{"compound": "Mg12Ni23O36V", "space_group": "Amm2, No. 38", "method": "r2SCAN+U", "remark": "the magnetic order is undecided", "net magnetic moment μ [μ_B/atom]": 0.01}